DFT results

* Mg_Ga at the 180° domain wall parallel to (11-20) in hexagonal wurtzite GaN, armchair inversion domain boundary, charge state -1, one defect per 114 Å² of wall area: r2SCAN+rVV10 shortest magnesium bond at the most stable domain-wall position 1.99 angstrom, Bader charge on Mg at the lowest-energy domain-wall site 1.70 e, shortest bond distance around Mg in the more stable domain 2.03 angstrom, Mg Bader charge in the more stable domain 1.69 e